Calculated properties

Compound	Symmetry	System	Method	Volume per atom [Å3/atom]
CdHgSeTe	#25	+2% (010) biaxial strain	vdW-DF2	37.2
RuCo2Ni2	C2/m	-	DFT-r2SCAN	11.4